Calculated properties

We ran AM05+SOC on Cs2PoBr6 in Fm-3m and found that its calculated band gap is 1.96 eV.
We ran HSE06 on LiSnAs in R-3m (-2% biaxial strain in the (10-10) plane) and found that its calculated band gap is 0.00 eV.
We ran r2SCAN on VTe2 in P-6m2 and found that its calculated band gap is 0.22 eV.
We ran HSE06 on Ta4ZrNbW2Co4 in Amm2 ((001)-plane biaxial strain: +0.75%) and found that its calculated band gap is 0.00 eV.
When CaPtN in P42/mmc ((110)-plane biaxial strain: +1.5%) is calculated with HSE06, the calculated band gap is 0.00 eV.
When ScAlO3 in P21/m ((100)-plane biaxial strain: +1.5%) is calculated with r2SCAN, the calculated band gap is 5.40 eV.
When HfMoGe in Pnma (+1% biaxial (010) strain at constant perpendicular cell length) is calculated with HSE06, the calculated band gap is 0.00 eV.
When cotunnite HfO2 in Pnma (-2.4% biaxial strain in the (001) plane) is calculated with HSE06, the calculated band gap is 4.95 eV. In the lab, unstrained HfO2 (phase not stated) shows a band gap of 5.6 eV.
When Ti2W in I4/mmm ((001)-plane biaxial strain: +1.5%) is calculated with r2SCAN, the calculated band gap is 0.00 eV.
We ran r2SCAN on stannite Cu2MnSnS4 ((110)-plane biaxial strain: +0.5%) and found that its calculated band gap is 0.17 eV. Experimentally, unstrained Cu2MnSnS4 (stannite, I-42m) has a band gap of 1.59 eV (direct).
We ran DD-RSH-CAM on CdHgZn2Te4 in Cm (+2% uniaxial strain along [100], other dimensions held) and found that its calculated band gap is 1.33 eV.
We ran M08-SO on NaAu3TiS4 in P-43m and found that its calculated band gap is 3.23 eV.
When ScCo3Al2 in P4/mmm is calculated with rVV10, the calculated band gap is 0.00 eV.
We ran DD-r²SCANH on Lu2YAlO6 in R-3 (at the lattice parameters of La2YAlO6) and found that its calculated band gap is 6.29 eV.
When BeO in P42/mnm (uniaxial strain ε = +2% along [110]) is calculated with MS0, the calculated band gap is 8.07 eV. When unstrained BeO (wurtzite, P63mc) is measured, the band gap is 10.63 eV (77 K, direct).
When CsYHgBr6 in P312 (under 1 GPa) is calculated with evGW0@r²SCAN, the calculated band gap is 4.34 eV.